Computed values

[r2SCAN on HSE06 geometries] BN (F-43m, #216), Be_B–Mg_B, charge -1, spin 1/2, about Cs symmetry, nucleus: Mg with 4 N at 1.82 to 1.85 Å, part of the defect, 1.85 Å from the atom with the most spin: e²qQ/h for ²⁵Mg = 12.0 MHz, N↑ − N↓ in the atom's Voronoi cell = 0.030 electrons
[DFT-HSE06] C (Fd-3m, #227), Ge_C–Mg_C, charge -1, spin 1/2, about Cs symmetry, nucleus: Mg with 9 C at 1.81 to 2.22 Å and 1 Ge at 2.25 Å, part of the defect, 1.81 Å from the atom with the most spin: e²qQ/h for ²⁵Mg = -17.2 MHz, EFG asymmetry parameter η = 0.35, N↑ − N↓ in the atom's Voronoi cell = 0.022 electrons, s-orbital spin population in the atom's PAW sphere = -0.002 electrons, l = 1 component of the spin population in the atom's PAW sphere = 0.009 electrons, N_d↑ − N_d↓ in the atom's PAW sphere = 0.017 electrons
[PBEsol on HSE06 geometries] monoclinic Ga2O3, Al_Ga–Mg_Ga, charge +1, spin 1, on the Ga site with 6 O at a mean 2.00 Å and the Ga site with 6 O at a mean 2.00 Å, about C1 symmetry, nucleus: Mg with 6 O at 1.96 to 2.16 Å, part of the defect, 2.14 Å from the atom with the most spin: e²qQ/h for ²⁵Mg = -7.57 MHz, N↑ − N↓ in the atom's Voronoi cell = -0.006 electrons
[r2SCAN on HSE06 geometries] MgO (Fm-3m), B on Mg's site next to a vacancy of O, charge 0, spin 1/2, about Cs symmetry, nucleus: Mg with 5 O at 2.05 to 2.13 Å and 1 B at 2.48 Å, 2.48 Å from the atom with the most spin, mean of 2 alike: e²qQ/h for ²⁵Mg = -0.96 MHz, N↑ − N↓ in the atom's Voronoi cell = 0.052 electrons